r2SCAN meta-GGA gives LaInIrO6 (P-31c, #163) a La 5d PDOS per atom integrated over occupied states of 1.0, a VBM-referenced center of mass of the occupied La 5d partial DOS of -3.19 eV, a La 4f PDOS per atom integrated over occupied states of 0.2, a VBM-referenced center of mass of the occupied La 4f partial DOS of -2.12 eV, an In 5s PDOS per atom integrated over occupied states of 0.5 and a VBM-referenced center of mass of the occupied In 5s partial DOS of -4.98 eV.
r2SCAN+rVV10 predicts that Sn3O4 (P21/c) has a Sn 5s PDOS per atom integrated over occupied states of 1.2, a VBM-referenced center of mass of the occupied Sn 5s partial DOS of -5.01 eV, a Sn 5p PDOS per atom integrated over occupied states of 1.2, a VBM-referenced center of mass of the occupied Sn 5p partial DOS of -3.62 eV, an O 2p PDOS per atom integrated over occupied states of 5.0 and a VBM-referenced center of mass of the occupied O 2p partial DOS of -3.63 eV.
r2SCAN meta-GGA gives Pt7Ga2Sn (I4/mmm, #139) a Pt 5d PDOS per atom integrated over occupied states of 9.0, an occupied Pt 5d band centre relative to EF of -3.20 eV, a Ga 4s PDOS per atom integrated over occupied states of 1.2, an occupied Ga 4s band centre relative to EF of -7.79 eV, a Ga 4p PDOS per atom integrated over occupied states of 2.3 and an occupied Ga 4p band centre relative to EF of -4.21 eV.
r2SCAN meta-GGA predicts that Sc2Ir3Si (P63/mmc) has a Sc 3d PDOS per atom integrated over occupied states of 1.8, an occupied Sc 3d band centre relative to EF of -2.56 eV, an Ir 5d PDOS per atom integrated over occupied states of 8.1, an occupied Ir 5d band centre relative to EF of -3.24 eV, a Si 3p PDOS per atom integrated over occupied states of 2.9 and an occupied Si 3p band centre relative to EF of -4.75 eV.
r2SCAN meta-GGA predicts that Ti2RuZn (P4/mmm, #123) has a Ti 3d PDOS per atom integrated over occupied states of 3.0, an occupied Ti 3d band centre relative to EF of -2.06 eV, a Ru 4d PDOS per atom integrated over occupied states of 7.4, an occupied Ru 4d band centre relative to EF of -3.08 eV, a Zn 3d PDOS per atom integrated over occupied states of 9.9 and an occupied Zn 3d band centre relative to EF of -7.37 eV.
r2SCAN meta-GGA predicts that RuGe2 (C2/m) has a Ru 4d PDOS per atom integrated over occupied states of 7.4, an occupied Ru 4d band centre relative to EF of -3.16 eV, a Ge 4s PDOS per atom integrated over occupied states of 1.4, an occupied Ge 4s band centre relative to EF of -8.97 eV, a Ge 4p PDOS per atom integrated over occupied states of 2.5 and an occupied Ge 4p band centre relative to EF of -4.34 eV.
r2SCAN meta-GGA gives ordered Ba0.5Sr0.5BrF (P4mm, #99) a Ba 5p PDOS per atom integrated over occupied states of 6.0, a VBM-referenced center of mass of the occupied Ba 5p partial DOS of -10.37 eV, a Br 4p PDOS per atom integrated over occupied states of 5.8, a VBM-referenced center of mass of the occupied Br 4p partial DOS of -0.79 eV, a F 2p PDOS per atom integrated over occupied states of 5.8 and a VBM-referenced center of mass of the occupied F 2p partial DOS of -2.98 eV.
r2SCAN meta-GGA gives FeCo6Ga (P-6m2, #187) a Fe 3d PDOS per atom integrated over occupied states of 6.7, an occupied Fe 3d band centre relative to EF of -2.87 eV, a Co 3d PDOS per atom integrated over occupied states of 7.8, an occupied Co 3d band centre relative to EF of -2.72 eV, a Ga 4s PDOS per atom integrated over occupied states of 1.3 and an occupied Ga 4s band centre relative to EF of -8.05 eV.
r2SCAN meta-GGA predicts that MgMnScS4 (C2/c, #15) has a Mn 3d PDOS per atom integrated over occupied states of 5.2, a VBM-referenced center of mass of the occupied Mn 3d partial DOS of -3.08 eV, a Sc 3d PDOS per atom integrated over occupied states of 1.6, a S 3p PDOS per atom integrated over occupied states of 5.0 and a VBM-referenced center of mass of the occupied S 3p partial DOS of -2.61 eV.
r2SCAN+rVV10 gives CsK2Hg2Br7 (I4/mmm, #139) a Cs 5p PDOS per atom integrated over occupied states of 6.0, a VBM-referenced center of mass of the occupied Cs 5p partial DOS of -7.15 eV, a K 3p PDOS per atom integrated over occupied states of 6.0, a VBM-referenced center of mass of the occupied K 3p partial DOS of -12.83 eV, a Hg 5d PDOS per atom integrated over occupied states of 10 and a VBM-referenced center of mass of the occupied Hg 5d partial DOS of -6.04 eV.
r2SCAN meta-GGA predicts that LaPt2AuSi (P4/nmm, #129) has a La 5d PDOS per atom integrated over occupied states of 2.0, an occupied La 5d band centre relative to EF of -3.38 eV, a La 4f PDOS per atom integrated over occupied states of 0.2, an occupied La 4f band centre relative to EF of -2.53 eV, a Pt 5d PDOS per atom integrated over occupied states of 9.0 and an occupied Pt 5d band centre relative to EF of -3.98 eV.
r2SCAN meta-GGA predicts that AcZn2VN4 (I-42m, #121) has a V 3d PDOS per atom integrated over occupied states of 3.1, a VBM-referenced center of mass of the occupied V 3d partial DOS of -3.04 eV, a N 2p PDOS per atom integrated over occupied states of 4.2 and a VBM-referenced center of mass of the occupied N 2p partial DOS of -2.58 eV.
r2SCAN meta-GGA predicts that SrSiH (R-3m, #166) has a Si 3p PDOS per atom integrated over occupied states of 3.2, an occupied Si 3p band centre relative to EF of -3.58 eV, a H 1s PDOS per atom integrated over occupied states of 1.6 and an occupied H 1s band centre relative to EF of -3.88 eV.
r2SCAN+rVV10 gives C11H15N5OS2 (P-1, #2) a C 2p PDOS per atom integrated over occupied states of 2.7, a VBM-referenced center of mass of the occupied C 2p partial DOS of -4.79 eV, a H 1s PDOS per atom integrated over occupied states of 0.7, a VBM-referenced center of mass of the occupied H 1s partial DOS of -5.21 eV, an O 2p PDOS per atom integrated over occupied states of 4.6 and a VBM-referenced center of mass of the occupied O 2p partial DOS of -3.40 eV.
r2SCAN meta-GGA predicts that LaPd3O4 (Pm-3n, #223) has an O 2p PDOS per atom integrated over occupied states of 4.8 and an occupied O 2p band centre relative to EF of -5.27 eV.
r2SCAN meta-GGA gives Mg2In6Sn (C2/m, #12) an In 5s PDOS per atom integrated over occupied states of 1.3, an occupied In 5s band centre relative to EF of -4.78 eV, an In 5p PDOS per atom integrated over occupied states of 2.0, an occupied In 5p band centre relative to EF of -3.39 eV, a Sn 5s PDOS per atom integrated over occupied states of 1.6 and an occupied Sn 5s band centre relative to EF of -7.03 eV.
r2SCAN meta-GGA predicts that Pr3Ni4Ge4 (Immm, #71) has a Ge 4p PDOS per atom integrated over occupied states of 3.1 and an occupied Ge 4p band centre relative to EF of -2.79 eV.
r2SCAN meta-GGA gives Ta6Co16Ge7 (Fm-3m, #225) a Ta 5d PDOS per atom integrated over occupied states of 4.0, an occupied Ta 5d band centre relative to EF of -2.73 eV, a Co 3d PDOS per atom integrated over occupied states of 7.9, an occupied Co 3d band centre relative to EF of -2.35 eV, a Ge 4s PDOS per atom integrated over occupied states of 1.3 and an occupied Ge 4s band centre relative to EF of -10.47 eV.
r2SCAN meta-GGA predicts that ZnAlSn (P4/nmm, #129) has a Sn 5p PDOS per atom integrated over occupied states of 2.7 and an occupied Sn 5p band centre relative to EF of -3.42 eV.
r2SCAN+U+rVV10 predicts that Rb3PbCr2Br9 (Cm) has a Rb 4p PDOS per atom integrated over occupied states of 6.0, a VBM-referenced center of mass of the occupied Rb 4p partial DOS of -11.05 eV, a Pb 6s PDOS per atom integrated over occupied states of 1.9, a VBM-referenced center of mass of the occupied Pb 6s partial DOS of -7.68 eV, a Pb 6p PDOS per atom integrated over occupied states of 1.5 and a Cr 3d PDOS per atom integrated over occupied states of 4.6.
r2SCAN meta-GGA gives Sr2MgAu3Ge4 (P-4m2, #115) an Au 5d PDOS per atom integrated over occupied states of 9.6, an occupied Au 5d band centre relative to EF of -5.09 eV, a Ge 4s PDOS per atom integrated over occupied states of 1.7, an occupied Ge 4s band centre relative to EF of -8.33 eV, a Ge 4p PDOS per atom integrated over occupied states of 3.4 and an occupied Ge 4p band centre relative to EF of -2.82 eV.
r2SCAN meta-GGA gives Ti4WRu5 (P4/mmm, #123) a Ti 3d PDOS per atom integrated over occupied states of 2.7, an occupied Ti 3d band centre relative to EF of -2.98 eV, a W 5d PDOS per atom integrated over occupied states of 4.8, an occupied W 5d band centre relative to EF of -3.34 eV, a Ru 4d PDOS per atom integrated over occupied states of 7.3 and an occupied Ru 4d band centre relative to EF of -3.33 eV.
r2SCAN meta-GGA predicts that Sr2PtZn3Ga4 (P-4m2, #115) has a Ga 4p PDOS per atom integrated over occupied states of 2.9 and an occupied Ga 4p band centre relative to EF of -2.65 eV.
r2SCAN meta-GGA predicts that Li2HgGeF8 (C2/m) has a Hg 5d PDOS per atom integrated over occupied states of 9.8, a VBM-referenced center of mass of the occupied Hg 5d partial DOS of -3.91 eV, a Ge 4s PDOS per atom integrated over occupied states of 0.5, a VBM-referenced center of mass of the occupied Ge 4s partial DOS of -7.84 eV, a Ge 4p PDOS per atom integrated over occupied states of 0.7 and a VBM-referenced center of mass of the occupied Ge 4p partial DOS of -5.09 eV.
r2SCAN+rVV10 predicts that SrSnSe2 (Cm) has a Sn 5s PDOS per atom integrated over occupied states of 1.9, a VBM-referenced center of mass of the occupied Sn 5s partial DOS of -6.17 eV, a Sn 5p PDOS per atom integrated over occupied states of 1.8, a Se 4p PDOS per atom integrated over occupied states of 4.9 and a VBM-referenced center of mass of the occupied Se 4p partial DOS of -2.92 eV.
r2SCAN+rVV10 predicts that C18H8O2S2 (P2_1/c, #14) has a S 3p PDOS per atom integrated over occupied states of 3.6 and a VBM-referenced center of mass of the occupied S 3p partial DOS of -4.44 eV.
r2SCAN meta-GGA gives Li2PbSiSeS3 (Cm, #8) a S 3p PDOS per atom integrated over occupied states of 4.9 and a VBM-referenced center of mass of the occupied S 3p partial DOS of -2.25 eV.
r2SCAN meta-GGA gives SrPd2SiP (I4mm, #107) a Pd 4d PDOS per atom integrated over occupied states of 9.3, an occupied Pd 4d band centre relative to EF of -3.49 eV, a Si 3p PDOS per atom integrated over occupied states of 2.9, an occupied Si 3p band centre relative to EF of -3.59 eV, a P 3p PDOS per atom integrated over occupied states of 4.0 and an occupied P 3p band centre relative to EF of -3.71 eV.
r2SCAN+U predicts that Ba2SmCu3O6 (P4/mmm, #123) has a Ba 5p PDOS per atom integrated over occupied states of 5.9, a VBM-referenced center of mass of the occupied Ba 5p partial DOS of -11.42 eV, a Sm 5d PDOS per atom integrated over occupied states of 1.3, a VBM-referenced center of mass of the occupied Sm 5d partial DOS of -3.55 eV, a Cu 3d PDOS per atom integrated over occupied states of 9.4 and a VBM-referenced center of mass of the occupied Cu 3d partial DOS of -3.49 eV.
r2SCAN meta-GGA gives AuSnP2 (C2/m) a P 3p PDOS per atom integrated over occupied states of 3.4 and an occupied P 3p band centre relative to EF of -4.72 eV.
r2SCAN+rVV10 gives Tb5CoSb2 (Pnma) a Tb 5d PDOS per atom integrated over occupied states of 2.2, an occupied Tb 5d band centre relative to EF of -1.93 eV, a Co 3d PDOS per atom integrated over occupied states of 7.9, an occupied Co 3d band centre relative to EF of -1.77 eV, a Sb 5s PDOS per atom integrated over occupied states of 1.5 and an occupied Sb 5s band centre relative to EF of -9.87 eV.
r2SCAN+rVV10 gives Cs3Er3US8 (R-3m, #166) a Cs 5p PDOS per atom integrated over occupied states of 6.0, a VBM-referenced center of mass of the occupied Cs 5p partial DOS of -9.10 eV, an Er 5d PDOS per atom integrated over occupied states of 1.8, a U 6d PDOS per atom integrated over occupied states of 2.4, a U 5f PDOS per atom integrated over occupied states of 2.8 and a VBM-referenced center of mass of the occupied U 5f partial DOS of -0.78 eV.